{"compound": "an extra C atom in amorphous Ru80P20", "system": "in one cell, at the most stable site, with nearby atoms Ru 2.06, Ru 2.07, Ru 2.07, Ru 2.11, Ru 2.19, Ru 2.20 Å away, without zero-point energy", "method": "RPBE on rescaled r2SCAN geometries", "remark": "not checked against measurements; a learned potential made the glass", "E_sol per atom at the most stable site, diamond reference [eV]": 0.35}
{"compound": "zinc blende aluminium arsenide", "system": "(Be_Al–Be_Al) defect complex, in its lowest form at each charge", "method": "r²SCAN", "remark": "the pair may not be bound; not checked against measurements", "charge-state -2 relaxation volume, Fermi level pinned to the valence band edge [Å³]": -20.3, "relaxation volume for q = -2, EF at the CBM [Å³]": -14.0, "linear strain dependence of the formation energy under in-plane biaxial tension on (001), defect charge -2, Fermi level pinned at the valence band edge [meV/%]": 101, "strain derivative of the defect formation energy under uniaxial tension along [110], charge state -2, Fermi level at the VBM [meV/%]": 50}